Calculated properties

DFT-r2SCAN predicts that hcp-Ru STGB (11-23)[1-100] with Ge solute (Ru substitutional site, 2.0 Å off the boundary plane, 1 solute/0.83 nm²) (remark: this method missed its lab check) has an E_seg relative to a substitutional site in bulk Ru (negative if bound) of -0.35 eV.